First-principles data

| Crystal | Space group | System | Functional | Remark | Result |
|---|---|---|---|---|---|
| Hf$_5$MoRu$_4$ | P4/mmm | (101)-oriented surface, 6.3 Å thick | DFT-HSE06 | - | density of states within about 0.2 eV of the Fermi energy 0.503 states/eV per atom |
| LaMnAl$_{11}$ | P$\bar{1}$ | Ni atom occupying an Al lattice site (next to 10 Al), site fraction 1/22 | DFT-PBEsol | - | substitution energy -1.60 eV |
| MgLa$_2$Pd$_3$As$_4$ | P$\bar{4}$m2 | Ca atom occupying a Mg lattice site, site fraction 1/4 | DFT-PBEsol | - | density of states within about 0.4 eV of the Fermi energy 0.345 states/eV per atom |
| RhIn$_2$ | I4/mcm | - | DFT-HSE06 | doubtful: it includes the strain energy of another functional's geometry | formation energy -0.50 eV atom⁻¹ |
| MnAg3Se4 | I-42m | (100) surface, 14.6 Å film | DFT-r2SCAN | - | magnetization M 0.27 μ_B/atom |
| CsTlK$_2$S$_2$ | Pmn2$_1$ | - | MN12-SX | - | median optical transition energy 5.338 eV |
| Mg$_4$Si$_3$GeP$_2$As$_6$ | P1 | - | DFT-HSE06 | - | mean separation ⟨d⟩ between germanium and its 4 closest neighbors 2.402 Å |
| Ba$_2$TaS$_2$Se$_2$ | I4/mmm | (100)-oriented surface, 9.5 Å thick | DFT-r2SCAN | - | specific surface energy 0.54 J/m2 |